Q: What does PET-OMat-S (machine-learned potential) give for In3Mg (Fmmm, orthorhombic) (remark: doubtful)?
A: The volume is 25 Å³ per atom.

Task: estimate the MS-B86bl result for KLiSSe4 (I-4, tetragonal).
Answer: volume 34 Å³ per atom

Task: estimate the PET-OMAD-S (machine-learned potential) result for SbTe5 (P2/m, monoclinic) (+2% biaxial strain in the (001) plane).
Answer: volume 31 Å³ per atom

Q: What does r²SCAN+SOC give for C4Ca3Fe4La (I4mm, tetragonal) (-0.5% biaxial strain in the (100) plane)?
A: The volume is 16 Å³ per atom.

Q: What does SCAN+rVV10 give for ClHIK (Pm, monoclinic) (at 8 GPa)?
A: The volume is 22 Å³ per atom.

Q: What does WC give for Cu2InPd3 (P-3m1, trigonal)?
A: The volume is 15 Å³ per atom.

Q: What does AM05 give for CsRbS (P4_2/mmc, tetragonal)?
A: The volume is 42 Å³ per atom.

Task: estimate the PBEsol result for As3GaIn2 (P3m1, trigonal).
Answer: volume 26 Å³ per atom

Task: estimate the PET-OMat-S (machine-learned potential) result for GaSrZn (P6_3/mmc, hexagonal).
Answer: volume 25 Å³ per atom

Task: estimate the r²SCAN+D4 result for In7N2P5 (R3m, rhombohedral).
Answer: volume 22 Å³ per atom

Task: estimate the PBEsol result for Mo4PdSi5 (P4/mmm, tetragonal).
Answer: volume 14 Å³ per atom

Task: estimate the HSE06 result for AgBSe2 (C2/m).
Answer: volume 21 Å³ per atom